ScSi deposited on Si(100), with In segregation / r²SCAN / interface energy 1.09 J/m²
Ru on ZnS(110) / r²SCAN / interface energy 1.86 J/m²
Sn deposited on GaSb(100) / r²SCAN / interface energy 0.138 J/m²
Ga on AlAs(001) / r²SCAN / interface energy 0.665 J/m²
Tb deposited on AlP(001) / r²SCAN / interface energy -1.91 J/m²
C₄₉-TiSi₂ deposited on Ge(100) / r²SCAN / interface energy 0.809 J/m²
Lu deposited on AlGaSb₂(001) / r²SCAN / interface energy -1.71 J/m²
Ru₂Si deposited on AlGaAs₂(110) / r²SCAN / interface energy 0.529 J/m²
Ti on Ga2AsP(110) / r²SCAN / interface energy -1.23 J/m²
Ir deposited on AlGaAs₂(110) / r²SCAN / interface energy 0.848 J/m²
TiN deposited on GaSb(100) / r²SCAN / interface energy 1.36 J/m²
Ru deposited on AlP(001) / r²SCAN / interface energy 1.28 J/m²